First-principles data

r2SCAN predicts that interstitial C at the coincidence interface of Al3Sc(111) with O-terminated α-quartz SiO2(0001) (one solute atom per 0.87 nm², matched at 3:4 surface cells, rotated by 30°, SiO2 strained by 1.7% and 1.7%) (remark: this method missed its lab check; an idealized interface, with no sites tried inside the SiO2; the partner has distorted; a lower structure may exist; the fracture surfaces are metastable; the conductor would break within itself first; the bare oxygen-rich face may have a lower form) has a ΔW_sep per solute atom (Rice-Wang), solute on the Al3Sc fracture surface, negative for embrittlement of 0.12 eV and a ΔW_sep/A, solute on the Al3Sc fracture surface of 0.02 J m-2.

RPBE predicts that carbon in fcc copper at the (111)/(-1-15)[1-10] asymmetric tilt boundary (Σ = 9) (one solute atom per 1.00 nm²) (remark: only its sign in r2SCAN was checked against measurements) has a Rice-Wang change in work of separation per solute atom, solute at its most stable site on either fracture surface (negative if embrittling) of -0.34 eV.

PBEsol predicts that Co at the coincidence interface of Cu(111) with Ti(0001) (one solute atom per 0.66 nm², matched at 4:3 surface cells, rotated by 30°, Ti strained by -0.6% and -0.6%) (remark: the same calculation in r2SCAN missed its lab check; an idealized interface, with no sites tried inside the Ti; the conductor would break within itself first) has a Rice-Wang change in work of separation per solute atom, solute on the Ti fracture surface (negative if embrittling) of 0.03 eV.

PBEsol predicts that Si substituting for Ru at the coincidence interface of RuAl(110) with Si-terminated 3C-SiC(111) (one solute atom per 1.64 nm², matched at 13:20 surface cells, rotated by 16.1°, SiC strained by 0.8% and -1.3%) (remark: the same calculation in r2SCAN missed its lab check; an idealized interface, with no sites tried inside the SiC; includes a transfer of charge that parted faces wouldn't have) has a ΔW_sep per solute atom (Rice-Wang), solute on the SiC fracture surface, negative for embrittlement of -0.44 eV.